Simulation summary

With HSE, we obtain for HfLu2N3 (P-3m1) (remark: without LO-TO splitting) a highest Γ-point phonon frequency of 536 1/cm.